DFT results

Q: What does r²SCAN give for a palmierite-type Nb2Ba3O8(01-12) slab [R-3m, #166]?
A: The surface formation energy is 0.66 J m-2.

Task: estimate the r²SCAN result for a CoLa3Si2(101) slab [Pnma, #62].
Answer: surface formation energy 0.69 J m-2

Task: estimate the r2SCAN+rVV10 result for a Ti2Pb4Sb2O13(021) slab [P1, #1].
Answer: surface formation energy 1.16 J m-2

Q: What does r²SCAN give for the (110) surface of NbCuSi [P4/nmm]?
A: The surface formation energy is 2.12 J m-2.

Task: estimate the r2SCAN+rVV10 result for a bismuth dioxide(20-1) slab [C2/c, #15].
Answer: surface formation energy 1.12 J m-2

Q: What does r²SCAN give for a GaTi3C2 MAX phase(10-11) slab?
A: The surface formation energy is 2.30 J m-2.

Task: estimate the r²SCAN result for an Al3TiTh2(0001) slab [R-3m, #166].
Answer: surface formation energy 1.56 J m-2

Q: What does r2SCAN+rVV10 give for a SnCaSe2(0001) slab [R-3m, #166] (remark: may be polar)?
A: The surface formation energy is 1.69 J m-2.

Q: What does r²SCAN give for a Sn3CuZr5(11-22) slab [P6_3/mcm, #193]?
A: The surface formation energy is 1.59 J m-2.

Task: estimate the r²SCAN result for the (113) surface of Mg2AgCd8 [P4/mmm].
Answer: surface formation energy 0.57 J m-2

Task: estimate the r²SCAN result for a BaKPS4(010) slab [Pnma, #62].
Answer: surface formation energy 0.26 J m-2

Task: estimate the r²SCAN result for an AgLi3Se2(132) slab [Ibam, #72].
Answer: surface formation energy 0.43 J m-2

Task: estimate the r²SCAN result for a Nb3P(110) slab [I-4, #82].
Answer: surface formation energy 2.07 J m-2

Q: What does r²SCAN give for a Bi2Mg2La(11-21) slab [P-3m1, #164]?
A: The surface formation energy is 0.46 J m-2.

Q: What does r2SCAN+U give for a Mn5O8(001) slab [C2/m, #12]?
A: The surface formation energy is 1.17 J m-2.

Q: What does r²SCAN give for the (110) surface of Rb2Mg3H8 [C2/m]?
A: The surface formation energy is 0.25 J m-2.

Task: estimate the r²SCAN result for the (110) surface of TaVMo [Imma].
Answer: surface formation energy 3.32 J m-2

Task: estimate the r²SCAN result for a CrBa3N3(10-12) slab [P6_3/m, #176] (non-spin-polarized).
Answer: surface formation energy 0.62 J m-2

Q: What does r²SCAN give for a LiNaS(101) slab [P4/nmm, #129]?
A: The surface formation energy is 0.46 J m-2.

Q: What does r2SCAN+rVV10 give for the (02-1) surface of Te2Br2Cl2 [P1]?
A: The surface formation energy is 0.18 J m-2.

Task: estimate the r²SCAN result for a NiMn3Nb2(10-10) slab [P6_3/mmc, #194].
Answer: surface formation energy 2.16 J m-2

Q: What does r²SCAN give for the (201) surface of Ca5Al2Bi6 [Pbam]?
A: The surface formation energy is 0.50 J m-2.

Q: What does r²SCAN give for a Ni4ScAs2(201) slab [P4_2/mnm, #136] (non-spin-polarized)?
A: The surface formation energy is 1.57 J m-2.

Task: estimate the r²SCAN result for the (010) surface of Mg3MoN4 [Pmn21].
Answer: surface formation energy 1.22 J m-2

Task: estimate the r2SCAN+U result for a GaFeMgO4(001) slab [P4_122, #91].
Answer: surface formation energy 1.56 J m-2

Task: estimate the r²SCAN result for a Ti2Zr(30-31) slab [P6/mmm, #191].
Answer: surface formation energy 1.98 J m-2

Q: What does r²SCAN give for a Ga7InAs8(100) slab [F-43m, #216]?
A: The surface formation energy is 0.89 J m-2.

Task: estimate the r²SCAN result for an InPt8(301) slab [I4/mmm, #139].
Answer: surface formation energy 1.55 J m-2

Q: What does r²SCAN give for the (112) surface of CoBe3 [I4/mmm]?
A: The surface formation energy is 2.57 J m-2.

Q: What does r²SCAN give for a RhCo2S4(001) slab [Imma, #74] (remark: may be polar)?
A: The surface formation energy is 0.95 J m-2.

Q: What does r²SCAN give for the (011) surface of CuCrSnSe4 [Imma]?
A: The surface formation energy is 0.41 J m-2.

Q: What does r²SCAN give for the (211) surface of Ni2TiAl [Fm-3m] (no spin)?
A: The surface formation energy is 2.31 J m-2.